Formula & Symmetry & Theory & Remark & Magnetization M [μ_B/atom] \\
\hline
ScTiMn4 intermetallic & F-43m & mBEEF & doubtful & 0.56 \\